First-principles data

Calculations on Na₆WN₄ in P4₂/nmc with r2SCAN yield a bulk modulus of 59 GPa.

Calculations on Zr5Al13Ge2 in C2/m with r2SCAN yield a bulk modulus of 112 GPa.

With PBEsol, we obtain for MgTeO₃ in Pnma a bulk modulus of 97 GPa.

Calculations on Ho2Ni2Al in Immm with r2SCAN yield a bulk modulus of 101 GPa.

Calculations on Ta₆Nb₃Tl₃N₄ in P6₃/mcm with PBEsol yield a bulk modulus of 186 GPa.

Calculations on Na₂LiBiO₄ in P2/c with r2SCAN+rVV10 yield a bulk modulus of 75 GPa.

With r2SCAN, we obtain for L12 TiCo3 in Pm-3m a bulk modulus of 201 GPa.

With r2SCAN+rVV10, we obtain for K₅As₄ in C2/m a bulk modulus of 21 GPa.

With r2SCAN+U, we obtain for Mn₂Ti₃SnO₁₂ in Cmmm a bulk modulus of 232 GPa.

Calculations on Mg2Ni3Pt in P63/mmc with r2SCAN yield a bulk modulus of 147 GPa.

Calculations on Cr₂Ta₂S₇ in P3 with r2SCAN yield a bulk modulus of 62 GPa.

With r2SCAN, we obtain for Hf₅Pb₂B₈ in P6̄m2 a bulk modulus of 110 GPa.

Calculations on WO₃ in Pnma with r2SCAN+rVV10 yield a bulk modulus of 78 GPa. Experimentally, WO3 (P21/c) has a bulk modulus of 27 GPa.

Calculations on Hg2Al2Hf9N6 in P-3m1 with r2SCAN yield a bulk modulus of 178 GPa.

Calculations on TaMo₂C₃ in P6₃/mmc with r2SCAN yield a bulk modulus of 350 GPa.

With r2SCAN, we obtain for CoNi₂Cu₄ in I4/mmm a bulk modulus of 183 GPa.